Simulation summary

[HSE06 hybrid DFT] monoclinic HZO (space group #7), La-Si pair (La_Zr–Si_Hf), chemically ordered alloy (remark: the host may rearrange around La_Zr–Si_Hf(+1)): spin magnetic moment in the +1 charge state = 2 μB
[DD-RSH-CAM] Pr2(HPO3)3·H2O (space group P21/c), interstitial O (remark: 4f levels left out): double donor level (+/2+) above E_v = 1.31 eV, double donor level (+/2+) below E_c = 8.51 eV, donor level (0/+) above E_v = 2.71 eV, donor level (0/+) below E_c = 7.11 eV, acceptor level (-/0) above E_v = 4.52 eV, acceptor level (-/0) below E_c = 5.30 eV